Calculated properties

## CH3NH2* dissociation to CH3* and NH2* on the Si termination of ZrSi2(021) (c < a < b setting)
harmonic transition-state theory on rev-vdW-DF2 results
remark: this method missed its lab check on barriers
decadic logarithm of the forward rate coefficient in s⁻¹ at 200 °C: 0.1
decadic logarithm of the forward rate coefficient in s⁻¹ at 300 °C: 2.6
decadic logarithm of the forward rate coefficient in s⁻¹ at 400 °C: 4.4
log10 of the reverse rate constant in s⁻¹ at 300 °C, per site at unit coverages: -13.9
log10 of the reactive sticking probability at 300 °C: -5.4

## N(CH3)2* → CH3NCH2* + H* on Mo(110)
harmonic transition-state theory on r²SCAN+rVV10//rev-vdW-DF2 results
remark: the same calculation in rev-vdW-DF2 missed its lab check on barriers
decadic logarithm of the forward rate coefficient in s⁻¹ at 200 °C: 7.3
decadic logarithm of the forward rate coefficient in s⁻¹ at 300 °C: 8.3
decadic logarithm of the forward rate coefficient in s⁻¹ at 400 °C: 8.9
log10 of the reverse rate constant in s⁻¹ at 300 °C, per site at unit coverages: -0.5

## reaction Ti(N(CH3)2)4* → Ti(CH3NCH2)(N(CH3)2)3* + H* on Si-terminated C54-TiSi2(111) precovered with 8.8 Si per nm², simulation cell of 1.82 nm² in the surface plane
harmonic transition-state theory on rev-vdW-DF2 results
remark: this method missed its lab check on clean surfaces' barriers; the barrier may be far too high, as the path may not begin at the reactant's lowest pose; the search may have missed a lower arrangement of the layer; may be too fast, as any rise to the separated fragments isn't counted
decadic logarithm of the forward rate coefficient in s⁻¹ at 200 °C: 2.5
decadic logarithm of the forward rate coefficient in s⁻¹ at 300 °C: 4.6
decadic logarithm of the forward rate coefficient in s⁻¹ at 400 °C: 6.0
log10 of the reactive sticking probability at 300 °C: -2.1

## Al–ligand bond cleavage in Al(N(CH3)2)* to give Al* + N(CH3)2* on W(110)
harmonic transition-state theory on r²SCAN+rVV10//rev-vdW-DF2 results
remark: the same calculation in rev-vdW-DF2 missed its lab check on barriers
decadic logarithm of the forward rate coefficient in s⁻¹ at 200 °C: 6.5
decadic logarithm of the forward rate coefficient in s⁻¹ at 300 °C: 7.6
decadic logarithm of the forward rate coefficient in s⁻¹ at 400 °C: 8.4
log10 of the reverse rate constant in s⁻¹ at 300 °C, per site at unit coverages: 6.1

## reaction TiF* + H* → Ti* + HF* on N/Ti-terminated TiN(100)
harmonic transition-state theory on rev-vdW-DF2 results
remark: this method missed its lab check on barriers; a structure isn't fully relaxed; freeing the products takes more than this barrier; a reactant or product has no intact minimum
log₁₀(k1/s⁻¹), forward step, per site with θ = 1 for each adsorbed reactant, T = 200 °C: -9.4
log₁₀(k1/s⁻¹), forward step, per site with θ = 1 for each adsorbed reactant, T = 300 °C: -5.4
log₁₀(k1/s⁻¹), forward step, per site with θ = 1 for each adsorbed reactant, T = 400 °C: -2.7

## reaction Rh(C2H4)2(Cp)* → Rh(cyclo[CCHCHCHCH])(C2H4)2* + H* on Rh(111) precovered with 3.8 NH per nm², simulation cell of 1.57 nm² in the surface plane
harmonic transition-state theory on r²SCAN+rVV10//rev-vdW-DF2 results
remark: the same calculation in rev-vdW-DF2 missed its lab check on clean surfaces' barriers; the slab's lower magnetic state isn't used; may be too fast, as any rise to the separated fragments isn't counted
decadic logarithm of the forward rate coefficient in s⁻¹ at 200 °C: 7.6
decadic logarithm of the forward rate coefficient in s⁻¹ at 300 °C: 8.5
decadic logarithm of the forward rate coefficient in s⁻¹ at 400 °C: 9.2

## decomposition of surface-bound Al(CH3)2 to surface-bound Al(CH3) and CH3 on aluminum-terminated RuAl(100)
harmonic transition-state theory on rev-vdW-DF2 results
remark: this method missed its lab check on barriers
decadic logarithm of the forward rate coefficient in s⁻¹ at 200 °C: 6.4
decadic logarithm of the forward rate coefficient in s⁻¹ at 300 °C: 7.4
decadic logarithm of the forward rate coefficient in s⁻¹ at 400 °C: 8.2
log10 of the reverse rate constant in s⁻¹ at 300 °C, per site at unit coverages: 9.8

## dissociation of adsorbed HCl into adsorbed Cl and H on Al/Ni-terminated NiAl(110)
harmonic transition-state theory on optB88-vdW//rev-vdW-DF2 results
remark: the same calculation in rev-vdW-DF2 missed its lab check on barriers
decadic logarithm of the forward rate coefficient in s⁻¹ at 200 °C: 11.2
decadic logarithm of the forward rate coefficient in s⁻¹ at 300 °C: 11.4
decadic logarithm of the forward rate coefficient in s⁻¹ at 400 °C: 11.6
log10 of the reverse rate constant in s⁻¹ at 300 °C, per site at unit coverages: 3.4
log10 of the reactive sticking probability at 300 °C: -0.4

## surface reaction Al(C2H5)3I* + Cu* → Al(C2H5)2I* + Cu(C2H5)* on the Al-terminated (001) surface of θ-CuAl2
harmonic transition-state theory on optB88-vdW//rev-vdW-DF2 results
remark: the same calculation in rev-vdW-DF2 missed its lab check on barriers; the surface itself rearranges; the saddle is only one stage's, and another may be higher; DFT didn't follow the whole path; further bonds break past the saddle
log₁₀(k1/s⁻¹), forward step, per site with θ = 1 for each adsorbed reactant, T = 200 °C: 4.3
log₁₀(k1/s⁻¹), forward step, per site with θ = 1 for each adsorbed reactant, T = 300 °C: 5.7
log₁₀(k1/s⁻¹), forward step, per site with θ = 1 for each adsorbed reactant, T = 400 °C: 6.7

## the reaction MoO(OH)* + H* → MoO* + H2O* on Si-terminated Mo5Si3(110)
harmonic transition-state theory on optB88-vdW//rev-vdW-DF2 results
remark: the same calculation in rev-vdW-DF2 missed its lab check on barriers; the saddle is only one stage's, and another may be higher; a lower path, on which other bonds change too, may exist; DFT didn't follow the whole path
log₁₀(k1/s⁻¹), forward step, per site with θ = 1 for each adsorbed reactant, T = 200 °C: -7.3
log₁₀(k1/s⁻¹), forward step, per site with θ = 1 for each adsorbed reactant, T = 300 °C: -3.8
log₁₀(k1/s⁻¹), forward step, per site with θ = 1 for each adsorbed reactant, T = 400 °C: -1.4
log10 of the reverse rate constant in s⁻¹ at 300 °C, per site at unit coverages: 7.9

## reaction BC* → B* + C* on Al/Ir-terminated IrAl(110)
harmonic transition-state theory on rev-vdW-DF2 results
remark: this method missed its lab check on barriers
decadic logarithm of the forward rate coefficient in s⁻¹ at 200 °C: -0.1
decadic logarithm of the forward rate coefficient in s⁻¹ at 300 °C: 2.3
decadic logarithm of the forward rate coefficient in s⁻¹ at 400 °C: 3.9
log10 of the reverse rate constant in s⁻¹ at 300 °C, per site at unit coverages: 3.7

## reaction TaH2Cp2* → TaH2(Cp)* + (Cp)* on Si-terminated TaSi2(10-12)
harmonic transition-state theory on r²SCAN+rVV10//rev-vdW-DF2 results
remark: the same calculation in rev-vdW-DF2 missed its lab check on barriers; the barrier may be far too high, as the path may not begin at the reactant's lowest pose
decadic logarithm of the forward rate coefficient in s⁻¹ at 200 °C: -1.4
decadic logarithm of the forward rate coefficient in s⁻¹ at 300 °C: 1.2
decadic logarithm of the forward rate coefficient in s⁻¹ at 400 °C: 3.0

## SiH2F* → SiHF* + H* on the Si-terminated NiSi2(111) surface
harmonic transition-state theory on rev-vdW-DF2 results
remark: this method missed its lab check on barriers
decadic logarithm of the forward rate coefficient in s⁻¹ at 200 °C: 5.4
decadic logarithm of the forward rate coefficient in s⁻¹ at 300 °C: 6.5
decadic logarithm of the forward rate coefficient in s⁻¹ at 400 °C: 7.3
log10 of the reverse rate constant in s⁻¹ at 300 °C, per site at unit coverages: 7.3

## Pt(CH3)(CO)(ads) → Pt(CH3)(ads) + CO(ads) on Pt(111)
harmonic transition-state theory on optB88-vdW//rev-vdW-DF2 results
remark: the same calculation in rev-vdW-DF2 missed its lab check on barriers
decadic logarithm of the forward rate coefficient in s⁻¹ at 200 °C: 9.4
decadic logarithm of the forward rate coefficient in s⁻¹ at 300 °C: 10.1
decadic logarithm of the forward rate coefficient in s⁻¹ at 400 °C: 10.5
log10 of the reverse rate constant in s⁻¹ at 300 °C, per site at unit coverages: 10.3

## Al(CH3)(ads) → Al(ads) + CH3(ads) on CoAl(110) with mixed Al/Co termination
harmonic transition-state theory on RPBE//rev-vdW-DF2 results
decadic logarithm of the forward rate coefficient in s⁻¹ at 200 °C: -5.5
decadic logarithm of the forward rate coefficient in s⁻¹ at 300 °C: -2.5
decadic logarithm of the forward rate coefficient in s⁻¹ at 400 °C: -0.4
log10 of the reverse rate constant in s⁻¹ at 300 °C, per site at unit coverages: 7.1

## surface reaction CH2CHC(O)CHC(ads) + O(ads) → CHCHC(O)CHC(ads) + OH(ads) on Ru(0001)
harmonic transition-state theory on optB88-vdW//rev-vdW-DF2 results
remark: the same calculation in rev-vdW-DF2 missed its lab check on barriers
log₁₀(k1/s⁻¹), forward step, per site with θ = 1 for each adsorbed reactant, T = 200 °C: -4.3
log₁₀(k1/s⁻¹), forward step, per site with θ = 1 for each adsorbed reactant, T = 300 °C: -1.3
log₁₀(k1/s⁻¹), forward step, per site with θ = 1 for each adsorbed reactant, T = 400 °C: 0.9
log10 of the reverse rate constant in s⁻¹ at 300 °C, per site at unit coverages: 3.3

## the reaction Ti(Cp)* → Ti(cyclo[CCHCHCHCH])* + H* on Al-terminated Al3Ti(110)
harmonic transition-state theory on rev-vdW-DF2 results
remark: this method missed its lab check on barriers
decadic logarithm of the forward rate coefficient in s⁻¹ at 200 °C: -4.1
decadic logarithm of the forward rate coefficient in s⁻¹ at 300 °C: -1.2
decadic logarithm of the forward rate coefficient in s⁻¹ at 400 °C: 0.8
log10 of the reverse rate constant in s⁻¹ at 300 °C, per site at unit coverages: 4.1

## surface reaction CH3CH(ads) + O(ads) → CH2CH(ads) + OH(ads) on Ir(111)
harmonic transition-state theory on RPBE//rev-vdW-DF2 results
log₁₀(k1/s⁻¹), forward step, per site with θ = 1 for each adsorbed reactant, T = 200 °C: 2.4
log₁₀(k1/s⁻¹), forward step, per site with θ = 1 for each adsorbed reactant, T = 300 °C: 4.2
log₁₀(k1/s⁻¹), forward step, per site with θ = 1 for each adsorbed reactant, T = 400 °C: 5.5
log10 of the reverse rate constant in s⁻¹ at 300 °C, per site at unit coverages: 4.9

## MoSi2(10-11) surface reaction SiBrCl2* → SiCl2* + Br* (hexagonal crystal structure, Si-terminated slab)
harmonic transition-state theory on rev-vdW-DF2 results
remark: this method missed its lab check on barriers; the surface itself rearranges
decadic logarithm of the forward rate coefficient in s⁻¹ at 200 °C: 11.9
decadic logarithm of the forward rate coefficient in s⁻¹ at 300 °C: 12.1
decadic logarithm of the forward rate coefficient in s⁻¹ at 400 °C: 12.2
log10 of the reverse rate constant in s⁻¹ at 300 °C, per site at unit coverages: 3.7

## scission of CH2NH* into CHNH* and H* on the (100) face of the δ phase of Ni2Si terminated by Ni (axes b < a < c)
harmonic transition-state theory on RPBE//rev-vdW-DF2 results
decadic logarithm of the forward rate coefficient in s⁻¹ at 200 °C: 9.8
decadic logarithm of the forward rate coefficient in s⁻¹ at 300 °C: 10.4
decadic logarithm of the forward rate coefficient in s⁻¹ at 400 °C: 10.8
log10 of the reverse rate constant in s⁻¹ at 300 °C, per site at unit coverages: 9.2
log10 of the reactive sticking probability at 300 °C: -0.9

## CH2CCHCC* dissociation into CHCCHCC* + H* on ScSi(010) (Sc/Si termination, c < a < b setting)
harmonic transition-state theory on rev-vdW-DF2 results
remark: this method missed its lab check on barriers
decadic logarithm of the forward rate coefficient in s⁻¹ at 200 °C: 3.7
decadic logarithm of the forward rate coefficient in s⁻¹ at 300 °C: 5.4
decadic logarithm of the forward rate coefficient in s⁻¹ at 400 °C: 6.6
log10 of the reverse rate constant in s⁻¹ at 300 °C, per site at unit coverages: 5.1

## dissociation step *CoH(PF3)3 → *CoH(PF3)2 + *PF3 on the (100) facet of CoSi terminated by both Co and Si
harmonic transition-state theory on RPBE//rev-vdW-DF2 results
decadic logarithm of the forward rate coefficient in s⁻¹ at 200 °C: 8.9
decadic logarithm of the forward rate coefficient in s⁻¹ at 300 °C: 9.5
decadic logarithm of the forward rate coefficient in s⁻¹ at 400 °C: 10.0
log10 of the reverse rate constant in s⁻¹ at 300 °C, per site at unit coverages: -2.3

## the reaction Co(iPr-amd)* → Co* + iPr-amd* on Si-terminated CoSi2(111), iPr-amd: N,N'-diisopropylacetamidinate
harmonic transition-state theory on optB88-vdW//rev-vdW-DF2 results
remark: the same calculation in rev-vdW-DF2 missed its lab check on barriers; the saddle has no imaginary mode on a rigid slab
decadic logarithm of the forward rate coefficient in s⁻¹ at 200 °C: 0.0
decadic logarithm of the forward rate coefficient in s⁻¹ at 300 °C: 2.1
decadic logarithm of the forward rate coefficient in s⁻¹ at 400 °C: 3.6
log10 of the reverse rate constant in s⁻¹ at 300 °C, per site at unit coverages: 6.7

## the reaction SiH3CH3* → CH3* + SiH3* on Si-terminated PtSi(011) (axes b < a < c)
harmonic transition-state theory on r²SCAN+rVV10//rev-vdW-DF2 results
remark: the same calculation in rev-vdW-DF2 missed its lab check on barriers
decadic logarithm of the forward rate coefficient in s⁻¹ at 200 °C: -0.5
decadic logarithm of the forward rate coefficient in s⁻¹ at 300 °C: 1.6
decadic logarithm of the forward rate coefficient in s⁻¹ at 400 °C: 3.0
log10 of the reverse rate constant in s⁻¹ at 300 °C, per site at unit coverages: -12.6
log10 of the reactive sticking probability at 300 °C: -10.6